DFT results

Compound, Case, Functional, Remark, Result
α-cristobalite SiO2(101) with 2.4 OSiMe3 and 2.4 OH per nm², "O atom (bonded to O and Si of the surface; accepting an H bond from O) of adsorbed atomic O, coverage 0.61 per nm²", HSE06 ΔSCF on r²SCAN+rVV10 geometries, "not checked against measurements; one of several forms of this termination; at best metastable, as a reacted form is lower; a bond of the surface opens; less sure, as electrons probably drifted into a level that the hole pulls down", core-level O 1s binding-energy shift (relative to O bonded to 2 H in gaseous H2O) -1.40 eV
atomistic model 2 of SiO2 on the (001) surface of silicon, O atom (bonded to 2 Si at 1.61 to 1.72 Å with an angle of 146°; 3.3 Å from the defect's centre; 0.8 Å into the Si from the interface) at interstitial H (charge -1; 3.1 Å into the Si from the interface) in a stack, HSE06 ΔSCF, atoms' shifts narrowly missed their lab check; one small model of the interface; includes this model's interface dipole, core-level O 1s binding-energy shift (relative to the mean line inside the amorphous SiO2 without the defect) -2.43 eV
non-crystalline In–Ga–Zn oxide with [In]:[Ga]:[Zn] = 4:1:1, "O atom (neighbours Ga at 1.96 Å (which has 4 O), Zn at 2.01 Å (4 O), In at 2.05 Å (4 O); 1.81 Å from the defect) at an O vacancy (charge +2; the missing O was bonded to 3 In and 1 Ga; nearest metals Ga at 1.6 Å, In at 2.1 Å, In at 2.5 Å, In at 2.8 Å and In at 3.3 Å)", HSE06 ΔSCF on r²SCAN geometries, "not checked against measurements; a learned potential made the glass; without the cell's charged background, about 0.2 eV higher per unit of positive charge", core-level O 1s binding-energy shift (relative to its element's mean in the defect-free film) 0.33 eV
low-density amorphous InGaZnO4 (4.75 g/cm³), "O atom (neighbours In at 2.09 Å (which has 5 O), In at 2.14 Å (5 O), In at 2.22 Å (5 O), In at 2.32 Å (5 O); 2.66 Å from the defect) at an O vacancy (charge +2; the missing O was bonded to 3 In; nearest metals In at 2.3 Å, In at 2.5 Å, In at 2.7 Å, Ga at 3.2 Å and Ga at 3.6 Å)", LAK ΔSCF on r²SCAN geometries, "not checked against measurements; a learned potential made the glass; without the cell's charged background, about 0.2 eV higher per unit of positive charge", core-level O 1s binding-energy shift (relative to its element's mean in the defect-free film) 0.56 eV
HfO2/SiO2 on Si(001) (model 2), O atom (bonded to 2 Si at 1.63 Å with an angle of 151°; 0.2 Å into the Si from the Si/SiO2 interface at the channel's lower face) in a stack, r²SCAN ΔSCF on HSE06 geometries, atoms' shifts narrowly missed their lab check; one small model of the interface; includes this model's interface dipole, core-level O 1s binding-energy shift (relative to the mean line inside the amorphous SiO2 on the channel's upper face) -1.40 eV
hydroxylated (-111) face of monoclinic-phase HfO2 bearing 2.3 terminal and 2.3 bridging OH groups per square nanometer, "O atom (bonded to C and Si; accepting an H bond from O) of intact adsorbed Si(nPr)(OMe)3, surface concentration Γ = 0.76 nm⁻²", PBEsol ΔSCF on r²SCAN+rVV10 geometries, not checked against measurements, core-level O 1s binding-energy shift (relative to O bonded to C and Si in gaseous Si(nPr)(OMe)3) -0.52 eV
a-Ga-Zn-O (cation ratio Ga:Zn = 5:1), "O atom (of a hydroxyl; neighbours Ga at 1.85 Å (which has 4 O), Zn at 2.01 Å (5 O); H at 0.966 Å; 0.97 Å from the defect) at interstitial H (charge +1; as a hydroxyl; nearest metals Ga at 2.5 Å, Zn at 2.6 Å, Ga at 2.8 Å, Ga at 3.4 Å and Zn at 3.5 Å)", r²SCAN ΔSCF, "a learned potential made the glass; includes a lasting rearrangement of the glass; without the cell's charged background, about 0.2 eV higher per unit of positive charge", core-level O 1s binding-energy shift (relative to its element's mean in the defect-free film) 1.29 eV
"Cl/Si(100)-(2×1) (1 ML, one Cl per dimer atom)", "O atom (bonded to Ru; one of 2 alike) of intact adsorbed RuO4, surface concentration Γ = 0.85 nm⁻²", PBEsol ΔSCF on r²SCAN+rVV10 geometries, "not checked against measurements; at best metastable, as a reacted form is lower; a bond of the surface opens; less sure, as electrons probably drifted into a level that the hole pulls down", core-level O 1s binding-energy shift (relative to O bonded to Ru in gaseous RuO4) -2.87 eV